First-principles data

r2SCAN on HSE06 geometries predicts that F incorporated on the O sublattice in m-ZrO2 (charge 0, spin 1/2, on the O site with 3 Zr at a mean 2.09 Å, about C1 symmetry, nucleus: Zr with 7 O at 2.08 to 2.27 Å, 3.25 Å from the atom with the most spin) has a Voronoi atomic spin population ρ of 0.149 electrons. harmonic transition-state theory on optB88-vdW//rev-vdW-DF2 predicts that the ligand dissociation step (cyclo[C(CH2)CHCHCHCH])Rh(CHD)(ad) → cyclo[C(CH2)CHCHCHCH](ad) + Rh(CHD)(ad) on the (111) facet of Rh (chd: 1,3-cyclohexadiene) (remark: the same calculation in rev-vdW-DF2 missed its lab check on barriers; no saddle, as the path falls straight to the products) has a log10(kf/s⁻¹) at 200 °C of 10.7, a log10(kf/s⁻¹) at 300 °C of 11.1, a log10(kf/s⁻¹) at 400 °C of 11.3 and a log10(k_rev/s⁻¹) at 300 °C, per site at unit coverages of 7.7. CCSD(T)//ωB97X-D3(BJ) gives the process AlHBr2(g) + e⁻ → AlHBr(g) + Br⁺(g) + 2e⁻ (remark: not checked against measurements) a thermodynamic energy threshold E_thr at 0 K of 15.99 eV. PBEsol ΔSCF on r2SCAN+rVV10 geometries gives a Cl atom (bonded to B; accepting an H bond from O) of intact adsorbed BCl3 on hydroxyl-covered monoclinic HfO2(-111) with OH densities of 2.3 nm⁻² (terminal) and 2.3 nm⁻² (bridging) (coverage 0.76 per nm²) (remark: not checked against measurements; a bond of the surface opens) a Cl 2p3/2 core-electron binding energy shift (ΔCEBE) relative to Cl bound to B in an isolated BCl3 molecule of -2.54 eV. DFT-HSE06 gives NaAlSi [P4/nmm] (r2SCAN structure) a specific Sharvin conductance, (001) plane of 0.0162 ×10¹⁵ S/m², a specific Sharvin conductance, (100) plane of 0.0847 ×10¹⁵ S/m², a specific Sharvin conductance, (110) plane of 0.0956 ×10¹⁵ S/m², a specific Sharvin conductance, (101) plane of 0.0758 ×10¹⁵ S/m² and a specific Sharvin conductance, (111) plane of 0.0892 ×10¹⁵ S/m². PBE0-D3(BJ)//ωB97X-D3(BJ) gives gas-phase CF3⁺ formation via e⁻ + Mo(CF3)Cl5 → MoCl5 + CF3⁺ + 2e⁻ (remark: not checked against measurements) a thermodynamic energy threshold E_thr at 0 K of 9.32 eV. RPBE on r2SCAN+rVV10 geometries gives one W atom on a free-standing 1H-MoSe2 sheet missing one complete MoSe_6 trigonal prism (remark: the same calculation in r2SCAN+rVV10 missed its lab check; the empty opening is metastable) a −ΔE_ads at the most stable site, relative to the free atom of 8.51 eV, an energy at the top of the pass-through barrier, relative to the atom far from the sheet of -7.54 eV, an energy change from an adatom on the pristine sheet to the most stable site of -7.53 eV and a transition-state energy of through-layer migration, adatom on the pristine layer as reference of -6.56 eV. DFT-HSE06 predicts that a missing O atom in bromellite (BeO) (in its lowest form at each charge) (remark: not checked against measurements) has a (+2/+1) defect level above the top of the valence band of 3.96 eV, a pressure dependence of the (+2/+1) level above EV, d(ET − EV)/dP of -24 meV/GPa and a linear pressure coefficient of E_CBM − ε(+2/+1) of 74 meV/GPa. DFT-HSE06 gives substitutional Si on the S site in freestanding 1T-HfS2 monolayer (remark: such sites, shapes and spins missed their lab check) a Bader charge of the Si atom in charge state 0 of -0.33 e, a spin magnetic moment per supercell, charge state -1 of 1 μB, a nearest-neighbour Si–Hf distance in charge state -1 of 2.58 Å, a Bader charge of the Si atom in charge state -1 of -0.93 e, a spin magnetic moment per supercell, charge state -2 of 0.0 μB and a nearest-neighbour Si–Hf distance in charge state -2 of 2.55 Å. r2SCAN+rVV10 gives polar orthorhombic (Pca21) Hf0.5Zr0.5O2 with Gd on 6.25% of the cation sites and compensating vacancies on 1.56% of the O sites ((001) film at -3% biaxial strain, one quasi-random Hf15Zr15Gd2O63 cell, uniform polarization reversal with the polar and spacer layers swapping roles) a mean displacement of the anion sublattice relative to the cation sublattice of 0.584 Å and an average effective charge carried by an anion during switching of -2.06 e. DD-RSH-CAM predicts that Cr incorporated on the Ti sublattice in rutile TiO2 [P42/mnm, no. 136] (remark: less sure for a partly filled d or f shell; this method missed its lab check) has a (+1/0) defect level above the top of the valence band of 0.37 eV, a (+1/0) defect level below the bottom of the conduction band of 3.70 eV, a (0/-1) defect level above the top of the valence band of 0.73 eV, a (0/-1) defect level below the bottom of the conduction band of 3.35 eV, a (-1/-2) defect level above the top of the valence band of 3.36 eV and a (-1/-2) defect level below the bottom of the conduction band of 0.71 eV. r2SCAN-D4//PBE0-D3(BJ) gives the gas-phase reaction B(OMe)3 + H2S → B(OMe)2(SH) + MeOH (remark: not checked against measurements; the barrier from the reactants' complex may be much higher) a single-step enthalpy barrier at 298 K from separated reactants of 100.4 kJ/mol.